DFT results

Formula & Case & Functional & Remark & Quadrupole coupling C_Q of ⁶⁷Zn [MHz] \\
\hline
low-density a-InGaZnO$_4$ (ρ = 5.53 g/cm³) & Zn atom (bonded to 4 O; to 5 O without the defect; 2.33 Å from the defect) at an O vacancy holding two H (charge +2; as one H on metal and a hydroxyl; the missing O was bonded to 2 In and 2 Zn; nearest metals In at 1.9 Å, In at 2.1 Å, Zn at 2.4 Å, Zn at 3.1 Å and Ga at 3.6 Å) & LAK on r2SCAN geometries & such values missed their lab check; a learned potential made the glass & -21.4 \\